{"formula": "InP", "case": "Ga_{P}, q = +4", "xc": "r2SCAN", "In Bader charge (mean of 3 atoms, 2.8 Å from defect centre) [e]": 0.76, "P Bader charge (mean of 3 atoms, 3.3 Å from defect centre) [e]": -0.90, "Bader partial charge q on one indium atom lying 4.1 Å from the defect center [e]": 0.78, "In Bader charge (mean of 3 atoms, 4.2 Å from defect centre) [e]": 0.84, "P Bader charge (mean of 5 atoms, 4.4 Å from defect centre) [e]": -0.80}
{"formula": "the reaction Ni(tmeda)Cl2* → NiCl2* + tmeda* on Ni/Si-terminated NiSi(111) precovered with 2.6 H per nm²", "case": "1.54 nm² cell, tmeda: tetramethylethylenediamine", "xc": "rev-vdW-DF2", "remark": "this method missed its lab check on clean surfaces' barriers; an adsorbed state may be short-lived; the path may rise further; only an estimate, as no saddle converged", "activation barrier relative to the adsorbed reactant [eV]": 0.30}
{"formula": "non-crystalline Ga-Zn oxide of metal composition Ga:Zn = 1:1", "case": "O atom (bonded to 2 Ga and 1 Zn; 3.88 Å from the defect) at an O vacancy holding one H (charge -1; as H on metal; the missing O was bonded to 1 Ga and 3 Zn; nearest metals Zn at 1.7 Å, Zn at 1.9 Å, Ga at 2.2 Å, Zn at 2.6 Å and Ga at 3.2 Å)", "xc": "r2SCAN", "remark": "such values missed their lab check; a learned potential made the glass; metals trap two of the electrons", "¹⁷O quadrupole coupling constant (C_Q) [MHz]": -3.91, "asymmetry parameter η of the electric field gradient tensor": 0.79}
{"formula": "Ca at the coincidence interface of Mo(001) with TiN(001)", "case": "substituting for Mo 1.2 Å from the interface plane, one solute atom per 0.79 nm², matched at 8:9 surface cells, rotated by 45°, TiN strained by -0.7% and -0.7%", "xc": "r2SCAN", "remark": "not checked against measurements; an idealized interface, with no sites tried inside the TiN", "energy of the segregated solute minus that of the solute on a substitutional site in bulk Mo [eV]": -1.92}
{"formula": "Si on Hf's site near the interface of orthorhombic Hf0.5Zr0.5O2(100) on amorphous SiO2", "case": "4.5 Å into the orthorhombic Hf0.5Zr0.5O2 from interface 1, at a site bonded to 7 O", "xc": "HISS", "remark": "one site in one model; shallow levels aren't counted", "favoured charge state with the Fermi level at the valence band edge of orthorhombic Hf₀.₅Zr₀.₅O₂ [e]": 0.00, "favoured charge state with the Fermi level at the conduction band edge of orthorhombic Hf₀.₅Zr₀.₅O₂ [e]": -2}
{"formula": "tetragonal PbTiO₃(001) film (space group P4mm) between two short-circuited RuO₂-terminated SrRuO₃(001) electrodes", "case": "17 cation planes thick, ending in PbO, cubic perovskite SrRuO3 strained to fit the film, abrupt single-domain model, with La in place of all the outermost cations at its top interface, polarized away from the top interface, at the interface that the polarization points toward", "xc": "r2SCAN+rVV10", "remark": "not checked against measurements", "distance between the film's outermost cation plane and the first electrode plane [Å]": 1.67, "Δz_buckling (first electrode layer) [Å]": 0.14, "areal Bader charge density of the nearer half of the electrode [e/nm²]": -3.32, "average Bader charge per O atom in the film's outermost O layer [e]": -1.16, "maximum height of the film's O atoms above its outermost cation plane [Å]": -0.37}
{"formula": "zinc-blende Si₀.₅Ge₀.₅", "sg": "F4̄3m, no. 216", "case": "Fᵢ-Sb_{Si} associate, an ordered alloy, charge 0, Cs symmetry, local vibrational mode: the 5th highest of 5 found about its light atoms, in a phonon gap", "xc": "r2SCAN", "remark": "the defect has a further local mode, which wasn't calculated", "mode kinetic energy fraction on the defect F": 0.57, "fractional contribution of a nearby germanium atom to the kinetic energy of the mode (greater of 2 such contributions)": 0.07, "mode kinetic energy fraction on the smaller contributor of 2 nearby Ge atoms": 0.07, "angle between ⟨110⟩ and the displacement of the defect F atom [degrees]": 1}
{"formula": "PH₃ on bare (unpassivated) zincblende ZnS(110)", "case": "molecular adsorption, coverage 0.82 nm⁻²", "xc": "r2SCAN+rVV10", "d_min(P_ads-Zn_surf) [Å]": 2.44, "largest-magnitude change in P-H bond length on adsorption (signed) [Å]": -0.012}
{"formula": "(2×2)-O/Ru(0001), 0.25 ML in hcp hollow sites", "case": "band of the Ru-O stretch of O bonded to three Ru and Ti (the higher in wavenumber of 2 such; one mode per cell) at the reacting site after the step Ti(NMe2)4 → Ti(NMe2)3* + NMe2*, in-plane cell area of 1.0 nm²", "xc": "rev-vdW-DF2", "remark": "the product may have lower forms", "bond length averaged over the stretching bonds [Å]": 2.047}
{"formula": "V_Si near the HfO₂/Si(001) interface", "case": "on the Si side, 1.7 Å from interface 1 (HfO₂ on the top (001) face of Si), site with 4 Si nearest neighbors", "xc": "HISS", "remark": "one site in one model; one charge is only metastable; the defect moves or rebonds away from this site; includes a wider rearrangement of the stack; the carrier is trapped on other atoms nearby; the same calculation in HSE06 missed its lab check", "(-1/-2) charge transition level above the Si VBM [eV]": 1.69}
{"formula": "tetragonal ordered Mg₀.₅Zn₀.₅Se", "sg": "P4̄m2, no. 115", "case": "Sb_{Se}, ordered alloy", "xc": "G0W0 from r2SCAN + r2SCAN+rVV10 relaxation energies", "remark": "a charge may not be stable; an unsure finite-size correction; the host's gap may be too narrow; not converged with the cell's size; not checked against measurements", "(3+/2+) charge transition level above the VBM [eV]": 0.61}
{"formula": "cubic Ge", "sg": "Fd3̄m, no. 227", "case": "O interstitial at the Lomer dislocation, Burgers vector 1/2⟨110⟩, line along ⟨110⟩, glide plane (001), core structure: 5/7 ring, one defect per 16.1 Å of line", "xc": "HSE06 on r2SCAN geometries", "remark": "the same calculation in r2SCAN missed its lab check in Si; an electronic state is unsure; the crystal between the cell's cores is strongly sheared", "dislocation binding energy of the defect with charge 0, positive if attractive [eV]": 1.31}
{"formula": "MgSiO₃ in the amorphous state", "case": "one triplet O2 molecule, at one cell's bottleneck, in a ring of 1 Mg, 4 Si and 5 O atoms, centred 1.8 Å from the nearest atom of the undisturbed glass, closest contact O to Mg 2.14 Å", "xc": "PBE0-D3(BJ) on r2SCAN+rVV10 geometries", "remark": "not checked against measurements; a learned potential made the glass; the search can miss sites where the gas takes an electron or reacts; a lower path may be missing", "gas permeation barrier, taken as the maximum insertion energy along the easiest path through the glass with respect to the free gas [eV]": 3.15, "diffusion energy barrier ΔE_diff (top of the easiest pathway through the glass, with the lowest-energy site as zero) [eV]": 3.08}
{"formula": "ZrSiO4", "sg": "I41/amd", "case": "P on Si's site next to interstitial H, charge -1, spin 1/2, about C1 symmetry, nucleus: Si with 4 O at 1.62 to 1.63 Å, 3.01 Å from the atom with the most spin", "xc": "HSE06", "remark": "this charge is never the stable one; the isotropic part lacks core polarization", "eigenvalue of A(²⁹Si) closest to zero [MHz]": -0.20, "²⁹Si principal hyperfine coupling constant (intermediate in magnitude) [MHz]": -0.35, "silicon-29 hyperfine interaction along the principal axis of strongest coupling [MHz]": -1.51}
{"formula": "Ta(CH₃)₃Cl₂ adsorbed on the Al-terminated Al₃Ta(110) surface precovered with 17.2 Al atoms/nm²", "case": "in-plane cell area 1.4 nm²", "xc": "optB88-vdW//rev-vdW-DF2", "remark": "the same calculation in rev-vdW-DF2 missed its lab check on clean surfaces", "ΔE_ads (negative for stable adsorption) [eV]": -0.61}
{"formula": "Ta2N", "sg": "P-31m", "case": "Ge on N's site, the lowest of the inequivalent sites", "xc": "optB86b-vdW on r2SCAN geometries", "remark": "not checked against measurements", "dissolution energy of Ge with bulk Ge and N₂ as reference states [eV]": 6.19}
{"formula": "H₂* on I-precovered Mo(321), 6.3 I nm⁻²", "case": "in-plane cell area 1.11 nm²", "xc": "rev-vdW-DF2", "remark": "this method missed its lab check on clean surfaces; an adsorbed state may be short-lived", "ΔE_ads (negative for stable adsorption) [eV]": -0.05}
{"formula": "4H-SiC", "sg": "P63mc", "case": "Al on Si's site next to Cl on C's site, 4H polytype, charge +1, spin 1/2, on the hexagonal site of C and the hexagonal site of Si, about Cs symmetry, nucleus: C with 4 Si at 1.86 to 1.90 Å, 4.37 Å from the atom with the most spin, mean of 2 alike", "xc": "r2SCAN on HSE06 geometries", "atomic spin population (Voronoi partitioning) [electrons]": 0.013}
{"formula": "Ga diffusion along the Cu(111)/N-terminated TiN(111) coincidence interface", "case": "near-coincidence 4:3 cell, rotated through 30°, TiN layer under -2.4% and -2.4% in-plane strain", "xc": "RPBE", "remark": "the same calculation in r2SCAN missed its lab check; an idealized interface", "energy of Ga in the substitutional position above its ground-state configuration there [eV]": 0.00, "ΔE(Ga_Cu–V_Cu) vs. the lowest-energy Ga configuration there [eV]": 0.05}
{"formula": "α-Al2O3", "sg": "R-3c", "case": "C on Al's site next to Si on Al's site, charge -1, spin 1/2, about C1 symmetry, nucleus: Al with 6 O at 1.81 to 2.07 Å, 2.82 Å from the atom with the most spin", "xc": "HSE06", "remark": "the isotropic part lacks core polarization", "isotropic ²⁷Al HFCC [MHz]": 19.4, "²⁷Al dipolar hyperfine coupling b (A_∥ = a_iso + 2b) [MHz]": 1.67}
{"formula": "anion-doped polar o-ZrO₂ with 3.12% of the anion sites occupied by N and 1.56% of the O sites vacant as charge compensation", "case": "(001) thin film, ε_biaxial = -2%, Zr₃₂O₆₁N₂ supercell, coherent switching by interchange of the polar and spacer layers", "xc": "PBEsol", "remark": "the same calculation in r2SCAN+rVV10 missed its lab check; real films switch at far lower fields", "forward intrinsic coercive field (maximum-slope estimate from the switching path) [MV/cm]": 9.9, "intrinsic E_c from the steepest slope of the path (backward) [MV/cm]": 5.9}
{"formula": "interstitial Ca atom in hydrogenated amorphous silicon containing 10 at.% hydrogen", "case": "charge 0 e, most stable site in each amorphous cell, cell-averaged", "xc": "r2SCAN", "remark": "this method missed its lab check; a learned potential made the glass", "minimum interatomic distance to Ca [Å]": 2.50}
{"formula": "non-crystalline In-Ga oxide of metal composition In:Ga = 3:1", "case": "O atom (bonded to 4 In; 3.51 Å from the defect) at an O vacancy with one H 3.7 Å away (charge -1; as H on metal; the missing O was bonded to 2 In and 1 Ga; the metals nearest to the vacant site are In at 2.0 Å, In at 2.0 Å, In at 3.4 Å, In at 3.4 Å and In at 3.5 Å)", "xc": "r2SCAN", "remark": "such values missed their lab check; a learned potential made the glass; metals trap two of the electrons, and in HSE06 such forms are almost never as stable as charge +1", "¹⁷O quadrupole coupling constant (C_Q) [MHz]": 1.24, "asymmetry parameter η of the electric field gradient tensor": 0.42}
{"formula": "Cu", "sg": "Fm3̄m, no. 225", "case": "periodically ordered alloy containing 1 W_Cu per 16 Cu lattice sites, Cu₁₅W, no net charge, symmetry Im-3m, stretched along [110], other stresses zero", "xc": "r2SCAN", "length of the most stretched Cu–Cu bond at 0% tensile strain [Å]": 2.530, "length of the most stretched Cu–Cu bond at 1% tensile strain [Å]": 2.562, "length of the most stretched Cu–Cu bond at 2.5% tensile strain [Å]": 2.610, "length of the most stretched Cu–Cu bond at 5% tensile strain [Å]": 2.692, "length of the most stretched Cu–Cu bond at 6.2% tensile strain [Å]": 2.733, "length of the most stretched Cu–Cu bond at 6.9% tensile strain [Å]": 2.754}